[DFT-r2SCAN] Tl3Gd [Pm-3m] (remark: metallic, and in good metals electrons carry most of the heat): electronic thermal conductivity at 300 K from the Wiedemann–Franz law (PBEsol) = 39 W/(m·K), ratio of bulk modulus to shear modulus = 2.80, longitudinal wave speed c_L = 2.57 km s⁻¹, shear wave velocity = 1.26 km s⁻¹, average elastic wave velocity v_m = 1.42 km s⁻¹, Debye temperature T_D = 141 K, minimal lattice thermal conductivity (k_min) = 0.32 W/(m·K)
[DFT-r2SCAN] Sn5InMg4 [P4/mmm]: ρλ along the worst axis = 15.4 ×10⁻¹⁶ Ω m²
[DFT-r2SCAN] La9Al3O2 [P-3m1]: number of electrons outside the atoms per formula unit = 0.39
[DFT-r2SCAN] Sr2Pd6GaSn [C2/m]: interband ε_2 at 0.5 eV = 52, interband ε_2 at 0.75 eV = 35, interband ε_2 at 1 eV = 22, interband ε_2 at 1.25 eV = 16, interband ε_2 at 1.5 eV = 16, interband ε_2 at 2 eV = 17
[r2SCAN+U+rVV10] Mn3Cs2Cl8 [C2/m]: m_e* along b = 0.46 m₀, electron mass 14° off the a-axis = 0.62 m₀, electron effective mass at 14° from the normal to the ab plane = 0.64 m₀
[DFT-r2SCAN] Sr3Rh7Zn2 [R-3m]: bulk modulus = 124 GPa
[DFT-r2SCAN] AgY2 [Cmcm]: interband ε_2 at 0.5 eV = 66, interband ε_2 at 0.75 eV = 48, interband ε_2 at 1 eV = 30, interband ε_2 at 1.25 eV = 22, interband ε_2 at 1.5 eV = 15, interband ε_2 at 2 eV = 14
[DFT-r2SCAN] InTcPu2 [P4/mmm]: L* (CIELAB colour) = 83, CIELAB a* = -1, b* = 5, C* = 5
[DFT-r2SCAN] NaO4 [P4/mbm]: ab-plane hole mass = 6.4 m₀, c-axis hole effective mass = 29 m₀
[r2SCAN+U] Cr2Fe3Si3O12 [Cc]: Fe 3d electron count per atom (filled states) = 6.2, iron 3d band centre (filled states only, valence band top at zero) = -3.37 eV, Cr 3d electron count per atom (filled states) = 4.1, chromium 3d band centre (filled states only, valence band top at zero) = -2.68 eV, Si 3p electron count per atom (filled states) = 0.9, silicon 3p band centre (filled states only, valence band top at zero) = -5.81 eV
[DFT-r2SCAN] Pt3LaSi2 [C2/m]: unscreened free-electron (Drude) plasma energy = 2.73 eV, smallest eigenvalue of the unscreened plasma frequency tensor = 1.95 eV, energy of the lowest plasmon mode = 15.39 eV, LSPR quality factor −ε′/ε″ (λ = 633 nm) = 0.27, absorptance averaged over the solar spectrum in the opaque limit = 42 %, visible transmittance T_vis at a film thickness of 10 nm = 33 %
[DFT-r2SCAN] Cs2Rb3IO6 [C2/m]: Cs 5p electron count per atom (filled states) = 5.9, cesium 5p band centre (filled states only, valence band top at zero) = -8.02 eV, Rb 4p electron count per atom (filled states) = 6.0, rubidium 4p band centre (filled states only, valence band top at zero) = -10.13 eV, I 5p electron count per atom (filled states) = 1.5, iodine 5p band centre (filled states only, valence band top at zero) = -5.28 eV
[DFT-r2SCAN] RbLiTeO3·2H2O [P1]: m_h at 3° to [100] = 1.5 m₀, hole effective mass at 4° from the normal to the ac plane = 30 m₀
[r2SCAN shifted to the HSE06 gap] In2Li2GeS6 [Cc]: absorption threshold for vertical transitions at α = 1 μm⁻¹ = 3.57 eV, calculated excess of the optical onset over the energy gap = 0.44 eV, absorption threshold for vertical transitions at α = 10 μm⁻¹ = 4.17 eV, linear absorption coefficient (direct transitions, 589 nm) = 0.00 per μm, η_max of an ideal 0.5 μm thick solar cell (direct transitions only) = 1.2 %
[DFT-r2SCAN] BaMg4In2 [R-3m]: bulk modulus = 35 GPa
[DFT-r2SCAN] CuLuSi [P6_3/mmc]: intensity reflection coefficient at 450 nm = 36 %, intensity reflection coefficient at 550 nm = 58 %, intensity reflection coefficient at 633 nm = 65 %, intensity reflection coefficient at 650 nm = 65 %
[r2SCAN+rVV10] CuK2Cs3Sb2 [R-3m], Mössbauer hyperfine parameters of 121Sb: Sb Mössbauer isomer shift with respect to InSb = 1.25 mm/s, quadrupole coupling eQV_zz at the Sb site = -0.72 mm/s, electric field gradient V_zz at Sb = 1.63 ×10²¹ V/m², antimony electric field gradient (EFG) asymmetry parameter = 0.00
[DFT-r2SCAN] GaPt4Si [P4/mmm]: elastic modulus c11 = 307 GPa, elastic modulus c12 = 194 GPa, elastic modulus c13 = 144 GPa, elastic modulus c33 = 333 GPa, elastic modulus c44 = 55.1 GPa, elastic modulus c66 = 109 GPa
[DFT-r2SCAN] GaScY2 [P4/mmm]: unscreened free-electron (Drude) plasma energy = 2.62 eV, smallest eigenvalue of the unscreened plasma frequency tensor = 1.56 eV, energy of the lowest plasmon mode = 12.98 eV, absorptance averaged over the solar spectrum in the opaque limit = 46 %, visible transmittance T_vis at a film thickness of 10 nm = 26 %, hyperbolic spectral bandwidth Δ(ħω) = 0.00 eV
[r2SCAN+rVV10 shifted to the HSE06 gap] Na4Ac3SbS8 [R-3m]: absorption threshold for vertical transitions at α = 1 μm⁻¹ = 2.91 eV, calculated excess of the optical onset over the energy gap = 0.35 eV, absorption threshold for vertical transitions at α = 10 μm⁻¹ = 3.04 eV, linear absorption coefficient (direct transitions, 589 nm) = 0.00 per μm, η_max of an ideal 0.5 μm thick solar cell (direct transitions only) = 4.9 %
[r2SCAN+U] FeAgK2F6 [Fm-3m]: fluorine electric field gradient (EFG) asymmetry parameter = 0.00
[r2SCAN+rVV10] SnInSb [P3m1]: electric field gradient V_zz at In = -3.13 ×10²¹ V/m², indium electric field gradient (EFG) asymmetry parameter = 0.00, magnitude of the In quadrupole coupling constant = 58.4 MHz, highest zero-field quadrupole resonance frequency of the In nuclei = 9.74 MHz, electric field gradient V_zz at Sn = -2.92 ×10²¹ V/m², tin electric field gradient (EFG) asymmetry parameter = 0.00
[r2SCAN+rVV10] antifluorite N2H8ReBr6: N 2p electron count per atom (filled states) = 4.2, nitrogen 2p band centre (filled states only, valence band top at zero) = -9.02 eV, H 1s electron count per atom (filled states) = 0.4, hydrogen 1s band centre (filled states only, valence band top at zero) = -9.02 eV, Re 5d electron count per atom (filled states) = 5.1, rhenium 5d band centre (filled states only, valence band top at zero) = -2.88 eV
[r2SCAN + spin-orbit coupling] VCaTlO4 [P2_1/m]: spin splitting ΔE_VB = 0.00 meV, k-linear spin-splitting coefficient of the valence band = 0.00 eV Å, energy separation of the spin-split conduction bands = 0.00 meV, conduction-band spin-splitting constant α = 0.00 eV Å
[DFT-HSE06] Mg2GeS4 [I-42m]: calculated direct band gap = 4.31 eV, calculated band-gap energy (incl. SOC) = 4.04 eV
[r2SCAN+U] TiCoMg30O32 [P4/mmm]: spin splitting between the valence band edges = 0.56 eV, E_CBM(opposite spin) − E_CBM = 0.58 eV
[DFT-r2SCAN] In3CuY2 [Cm]: average QTAIM atomic volume of Y = 17.8 Å3, average QTAIM atomic volume of Cu = 20.2 Å3, average QTAIM atomic volume of In = 28.3 Å3
[DFT-r2SCAN] Ga5Ba [P6/mmm]: volume per atom = 22.5 Å^3/atom
[DFT-r2SCAN] Zn3Ir2Ti3 [P-62m]: absorption cross section per unit volume of a small sphere in water from 400 to 700 nm = 13 μm²/μm³, absorption cross section per unit volume of a small sphere in water from 700 to 1350 nm = 4.5 μm²/μm³
[DFT-r2SCAN] Ag6Zn5Al [Cmmm]: electric field gradient V_zz at Al = -0.17 ×10²¹ V/m², aluminum electric field gradient (EFG) asymmetry parameter = 0.67, magnitude of the Al quadrupole coupling constant = 0.605 MHz, highest zero-field quadrupole resonance frequency of the Al nuclei = 0.169 MHz
[r2SCAN shifted to the HSE06 gap] zircon-type gadolinium vanadate: absorption threshold for vertical transitions at α = 1 μm⁻¹ = 4.77 eV, calculated excess of the optical onset over the energy gap = 0.25 eV, absorption threshold for vertical transitions at α = 10 μm⁻¹ = 5.20 eV, linear absorption coefficient (direct transitions, 589 nm) = 0.00 per μm, η_max of an ideal 0.5 μm thick solar cell (direct transitions only) = 0.0 %
[DFT-r2SCAN] Sn2InSc3 [C2/c], Mössbauer hyperfine parameters of 119Sn: chemical isomer shift of tin relative to SnO2 or CaSnO3 = 1.99 mm/s, Sn Mössbauer ΔE_Q = -1.37 mm/s, electric field gradient V_zz at Sn = 16.2 ×10²¹ V/m², tin electric field gradient (EFG) asymmetry parameter = 0.37